amorphous Si79B21 oxynitride with 71% N by r2SCAN with HSE06's shift (remark: a learned potential made the glass) => calculated Tauc gap 4.59 eV, refractive index at 633 nm 1.867
amorphous silicon oxynitride (N/(N+O) = 0.62) by r2SCAN (remark: a learned potential made the glass) => static dielectric constant 7.08
amorphous hafnium lanthanum oxynitride (La/(Hf+La) = 0.38, N/(N+O) = 0.5) by r2SCAN (remark: a learned potential made the glass) => static dielectric constant 25.0
amorphous silicon aluminum yttrium oxynitride (Al/(Si+Al+Y) = 0.25, Y/(Si+Al+Y) = 0.24, N/(N+O) = 0.08) by r2SCAN+rVV10 (remark: a learned potential made the glass) => density 3.373 g/cm³, Young's modulus 103 GPa, mean coordination of the cations 4.72, mean bond length 1.912 Å, formation energy -3.07 eV/atom
a-Pb0.46Bi0.2Al0.09Te0.25O1.4 by r2SCAN+rVV10 (remark: a learned potential made the glass) => density 7.360 g/cm³, Young's modulus 34.3 GPa, mean coordination of the cations 4.40, mean bond length 2.229 Å, formation energy -1.41 eV/atom
amorphous silicon-boron-nitrogen-hydrogen (6 at.% Si, 57 at.% B, 16 at.% N and 21 at.% H, ρ = 2.625 g/cm³) by r2SCAN+rVV10 (remark: a learned potential made the glass) => Young's modulus 347 GPa, mean coordination 5.12, mean bond length 1.729 Å, formation energy -0.0992 eV/atom, pressure 17 GPa
a-Se0.54Sb0.25Ge0.21 by r2SCAN with HSE06's shift (remark: a learned potential made the glass; this method failed a lab check: Tauc gap, between like materials) => calculated Tauc gap 1.18 eV
a-S0.38Ge0.35Te0.27 by r2SCAN with HSE06's shift (remark: a learned potential made the glass; this method failed a lab check: Tauc gap, between like materials) => calculated Tauc gap 0.851 eV